Calculated properties

W3TeO12 (space group P1), temperature: 300; Boltzmann equation in PBEsol; PBEsol-BTE ⟨κ_lat⟩ at 300 K 8.99 W/(m·K); lowest directional κL at 300 K from the PBEsol phonon Boltzmann transport equation 8.30 W/(m·K); PBEsol-BTE phonon thermal conductivity anisotropy factor (maximum/minimum) at T = 300 K 1.19; average phonon linewidth-to-frequency ratio at 300 K from the Boltzmann transport equation with PBEsol 1.74 %; fraction of lattice thermal conductivity due to wave-like tunneling at 300 K from the Boltzmann transport equation with PBEsol 5.65 %
Li7Mg2 (space group P-31m); r2SCAN, harmonic; lowest optical phonon frequency ω_opt(Γ) in r2SCAN (< 0 if imaginary) 101 cm⁻¹; largest vibrational wavenumber at the Brillouin-zone centre (r2SCAN, LO shift omitted) 319 cm⁻¹; r2SCAN frequency of the softest cell-doubling mode (imaginary shown as negative) 47 cm⁻¹; r2SCAN imaginary soft-mode frequency (most negative value, 0 if none) 0 cm⁻¹; r²SCAN maximum phonon frequency ω_max 342 cm⁻¹; average phonon frequency ⟨ω⟩ calculated with r2SCAN 220 cm⁻¹
Co3Mo (space group P-6m2); DFT (r2SCAN); theoretical density 9.37 g/cm³; E_hull (compound itself excluded from the hull) 257 meV per atom; cohesive energy per atom 4.70 eV per atom; D(EF) 0.95 per eV per atom
La3OSn (space group Pm-3m); DFT (r2SCAN); net magnetic moment μ 0.00 Bohr magnetons per atom
SiTe3Tl3 (space group P-1); hybrid DFT (HSE06); smallest vertical energy difference, up to 5 eV, between the electron band and the next band near the conduction band edge in HSE06 0.05 eV
Hf2Te3 (space group R-3); DFT (r2SCAN); atomic volume 28.1 Å³/atom
FeMg30O32Pb (space group P4/mmm); r2SCAN+U; E_form -2.88 eV per atom
Al3MgNi (space group P4/mmm), (110) face, spin polarisation off; DFT (r2SCAN); surface formation energy 1.16 J/m2
FeCoB (space group Fmmm), (100) surface; DFT (r2SCAN); surface formation energy 2.73 J/m2
GaIn3O6 (space group R-3); r2SCAN+rVV10; atomic volume 12.1 Å³/atom
Ga2Mn (space group P4/mmm); DFT (r2SCAN); atomic volume 16.0 Å³/atom
Fe3Zn5 (space group P4/mmm); phonons alone in PBEsol, with the spins held in order, at 300 K; intrinsic (phonon-limited) resistivity ρ at 300 K 14.84 μΩ-cm; electronic mean free path ℓ (300 K, phonon scattering only) 11.8 nm
BiHgLi2 (space group I4/mmm), (101) face; r2SCAN+rVV10; WF 3.89 eV
half-Heusler PdSnZr; hybrid DFT (HSE06); calculated energy gap 0.67 eV
Mo2BC (space group Cmcm); DFT (r2SCAN); shear modulus 196 GPa; tensile modulus 493 GPa; vs observed: Young's modulus = 460 GPa (orthorhombic)
O6Rh2U (space group P4_2/mnm); hybrid DFT (HSE06); calculated minimum direct band gap 2.19 eV; calculated E_gap with SO coupling 1.95 eV
Mg3Ni2Tb2 (space group Cmmm); DFT (r2SCAN); bulk modulus K 55 GPa
Co4Fe (space group I4/m); DFT (r2SCAN); largest atomic magnetic moment 2.91 Bohr magnetons; saturation magnetization 2.12 T; magnitude of the spin polarization at the Fermi level 62 %; energy change from FM to the most stable non-FM ordering 210 meV per magnetic atom; vs observed: Fe0.2Co0.8 (alloy): saturation moment per atom = 1.95 μB
O3SnZr (space group R-3); Boltzmann equation in r2SCAN+rVV10; off-diagonal share of the lattice thermal conductivity at 300 K from r2SCAN Boltzmann transport 1.83 %; mean phonon Γ/ω at 300 K (r2SCAN BTE) 2.10 %; isotropically averaged lattice contribution to the thermal conductivity at 300 K (vdW-corrected r2SCAN) 11.0 W/(m·K)
Cd2Na2Te5Tl3 (space group C2/m); r2SCAN+rVV10; E_form -0.54 eV per atom
In2Pd3Zr (space group P-3m1); DFT (r2SCAN); theoretical density 9.99 g/cm³; E_hull (compound itself excluded from the hull) 22 meV per atom; cohesive energy per atom 4.47 eV per atom; D(EF) 0.51 per eV per atom
brownmillerite-type In2O5Sr2; DFT (r2SCAN); ion-clamped dielectric constant 3.86; frequency of the lowest-lying optic mode at the zone centre 77 cm⁻¹; highest zone-centre vibrational frequency including the LO shift 687 cm⁻¹
Ba8BrP5 (space group I-4), (211) face; r2SCAN+rVV10 (remark: perhaps lowered by a distortion); surface formation energy 0.67 J/m2
BeMgTe2 (space group I-42d); QSGW with the vertex; fundamental gap from vertex-corrected quasiparticle self-consistent GW 3.61 eV; Eg^dir (QSGW + vertex) 3.61 eV